When copper is calculated with PBEsol, the density of states within about 0.2 eV of the Fermi level is 0.297 states/eV per atom, the mean Fermi velocity is 10.95 10⁵ m/s, the shear modulus (Hill average) is 59.29 GPa, the Young's modulus (Hill average) is 159.2 GPa, the elastic constant C11 is 208.5 GPa and the elastic constant C12 is 148.3 GPa. Measurements on it find a shear modulus of 48 GPa (bulk), a Young's modulus of 117 GPa (hard temper), a C11 of 168.4 GPa (fcc) and a C12 of 121.4 GPa (fcc).
We ran PBEsol on CSi5N8 in F-43m, cubic and found that its bulk modulus is 314 GPa.
We ran MS2 on Ti2NbW3Al10 in P4mm, tetragonal ((110) in-plane biaxial strain of +3%) and found that its density of states within about 0.4 eV of the Fermi level is 0.504 states/eV per atom.
When VZrS2Se2 in P3m1, trigonal is calculated with PBE+D3(BJ), the volume is 20.3 Å³/atom.
We ran PBE on TaVN2 in P-6, hexagonal (ε_[1-100] = -0.75%, uniaxial) and found that its volume is 10.5 Å³/atom.
When indium(III) nitride (+1.5% strain along the [1-100] axis, no transverse cell relaxation) is calculated with LDA, the energy relative to the unstrained cell is 2.459 meV/atom and the uniaxial stress, positive in tension is 3.333 GPa.
We ran PBE on ZrPtCo5Ge6 in Cmm2, orthorhombic and found that its density of states within about 0.4 eV of the Fermi level is 0.677 states/eV per atom.
We ran rVV10 on Sn3PtSe8 in P-3m1, trigonal and found that its bulk modulus is 39 GPa.
When Ga5P2As2Sb in I-4m2, tetragonal is calculated with PW91, the hole mass (harmonic mean over directions) is 0.114 m_e.
We ran r²SCAN+D3(BJ) on Mo2Re2SSe7 in P3m1, trigonal and found that its lattice constant a is 3.294 Å, its lattice constant c is 25.48 Å, its density is 7.968 g/cm³ and its mean distance to the nearest neighbour is 2.499 Å.
When In2GaAlO6 in P-6m2, hexagonal is calculated with LDA, the lattice constant a is 3.259 Å, the lattice constant c is 11.86 Å, the density is 6.428 g/cm³, the mean distance to the nearest neighbour is 1.944 Å, the shortest distance from O to its first shell of neighbours is 1.857 Å and the longest distance from O to its first shell of neighbours is 2.160 Å.
When an atomically thin sheet of BiSb5Se3Te6 (uniaxial strain of +1.5% parallel to the shortest primitive vector) is calculated with PBE0@PBE, the ionization energy is 5.46 eV.
When famatinite-type Ga3AlAs4 is calculated with PBEsol+D3, the lowest optical phonon at the zone centre (negative if imaginary) is 73.62 cm⁻¹.
We ran PBE+U+D3 on CuSbOS in R3m, rhombohedral and found that its mean electron effective mass is 0.58 m_e.
When W2Mo2Se7Te in Pm, monoclinic ((100) in-plane biaxial strain of +1.5%) is calculated with GFN1-xTB (tight binding) (remark: doubtful: it relaxed to a cell whose proportions differ from the given one's by over 8%), the volume is 19.6 Å³/atom.
When columbite titania ((100) in-plane biaxial strain of -1%) is calculated with rigid-ion Morse (force field), the energy relative to the unstrained cell is 2.759 meV/atom and the mean in-plane stress, positive in tension is -4.291 GPa.